Calculated properties

crystal; symmetry; theory; result
SrHfO₂; R3m; PBEsol; mean atomic volume 18.2 Å3/atom
YInGa2O6; P-3m1; SevenNet-0+D3(BJ) (machine-learned potential); ΔH_f -2.31 eV atom⁻¹